Computed values

| Compound | Theory | Remark | Result |
|---|---|---|---|
| film of crystalline HfNbC$_{2}$ on HfO$_{2}$, with 7 interfacial O atoms per nm² | r2SCAN with HSE06 band edges | a learned potential made the glass; doubtful | E$_{F}$ − E$_{v}$ at the interface 3.938 eV |
| Au(111) coating on CaTiO$_{3}$(100) | r2SCAN+rVV10 | - | interfacial distance 2.32 Å |
| P-6m2 WC(10-10) on C2/c Y2SiO5(10-1) | r2SCAN+rVV10 with HSE06 band edges | this method failed a lab check: a barrier's change between two metals on one substrate | E$_{c}$ − E$_{F}$ at the interface 3.30 eV; E$_{F}$ − E$_{v}$ at the interface 3.26 eV |
| film of RuB$_{2}$ on AlN(000$\bar{1}$) | r2SCAN with HSE06 band edges | this method failed its lab check | E$_{c}$ − E$_{F}$ at the interface 1.85 eV; E$_{F}$ − E$_{v}$ at the interface 3.75 eV |
| Hf(0001) coating on SrHfO$_{3}$(001) | r2SCAN+rVV10 | this method failed a lab check: a work of adhesion's change between two substrates | work of separation (WoS) 2.16 J/m2; adhesion work (no more than twice the surface energy of the metal) 2.16 J/m2; angle of contact 90 deg |
| Rh$_{2}$O$_{3}$(100) on a ZnO(11$\bar{2}$0) substrate | r2SCAN+rVV10 | - | work of interfacial separation 2.54 J/m2; minimum atom–atom distance between film and substrate 2.00 Å; interface dipole potential 0.00 eV |
| Pb(001) coating on SnO$_{2}$(100) | r2SCAN+rVV10 | - | interfacial distance 2.16 Å |
| Pnnm RuAs2(010) on Pmc21 AlInN2(100) [wurtzite (11-20)] | r2SCAN+rVV10 | - | work of interfacial separation 1.52 J/m2; minimum atom–atom distance between film and substrate 1.87 Å; interface dipole potential 0.22 eV |
| Hf3Rh5 on GaP(001) | DFT (r2SCAN) | - | interfacial energy 0.79 J/m2 |
| In$_{0.4375}$Al$_{0.5625}$P/Zn$_{0.8125}$Mg$_{0.1875}$Se grown on Zn$_{0.8125}$Mg$_{0.1875}$Se(110) | HSE06 + SOC | - | VBM of In$_{0.4375}$Al$_{0.5625}$P relative to Zn$_{0.8125}$Mg$_{0.1875}$Se 0.413 eV; calculated band gap of In$_{0.4375}$Al$_{0.5625}$P 2.171 eV; calculated band gap of Zn$_{0.8125}$Mg$_{0.1875}$Se 2.487 eV |
| InP/In$_{0.8125}$Ga$_{0.1875}$As$_{0.3125}$P$_{0.6875}$ grown on InP(001) | HSE06 + SOC | - | CBM of In$_{0.8125}$Ga$_{0.1875}$As$_{0.3125}$P$_{0.6875}$ relative to InP -0.115 eV; VBM of InP relative to In$_{0.8125}$Ga$_{0.1875}$As$_{0.3125}$P$_{0.6875}$ -0.172 eV; calculated band gap of InP 1.384 eV; calculated band gap of In$_{0.8125}$Ga$_{0.1875}$As$_{0.3125}$P$_{0.6875}$ 1.097 eV |
| crystalline V3MoC4 on amorphous HfO2 with 2 O/nm² between them | DFT (r2SCAN) | a learned potential made the glass; this method failed its lab check | effective work function 5.306 eV |